DFT results

compound  symmetry  functional  result
tetragonal Ir1 Mn1 Ta1 Zn1  I-4m2  r2SCAN meta-GGA  average QTAIM charge of Ta 1.17 e; average QTAIM charge of Mn 0.42 e; average QTAIM charge of Ir -1.73 e; average QTAIM charge of Zn 0.14 e
BaSr2SnSe4  Imma  r²SCAN+rVV10  average QTAIM charge of Ba 1.42 e; average QTAIM charge of Sr 1.50 e; average QTAIM charge of Sn 0.95 e; average QTAIM charge of Se -1.34 e
orthorhombic Ca2 Mg1 Pt2  Immm  r2SCAN meta-GGA  average QTAIM charge of Ca 1.36 e; average QTAIM charge of Mg 1.38 e; average QTAIM charge of Pt -2.05 e
Sr2NiGe2  C2/m  r2SCAN meta-GGA  average QTAIM charge of Sr 1.31 e; average QTAIM charge of Ni -0.57 e; average QTAIM charge of Ge -1.02 e
tetragonal Ga3 Rb1  I-4m2  r2SCAN meta-GGA  average QTAIM charge of Rb 0.73 e; average QTAIM charge of Ga -0.24 e
triclinic Fe3 Ga2 Mn4  P-1  r2SCAN meta-GGA  average QTAIM charge of Mn 0.28 e; average QTAIM charge of Fe -0.12 e; average QTAIM charge of Ga -0.38 e
Cd2Fe(PO4)2  P-1  r²SCAN+U  average QTAIM charge of Cd 1.43 e; average QTAIM charge of Fe 1.50 e; average QTAIM charge of P 3.87 e; average QTAIM charge of O -1.51 e
Rb2Ni(SO4)2·6H2O  P21/c  r²SCAN+U  average QTAIM charge of Rb 0.91 e; average QTAIM charge of Ni 1.41 e; average QTAIM charge of H 0.64 e; average QTAIM charge of S 4.06 e; average QTAIM charge of O -1.36 e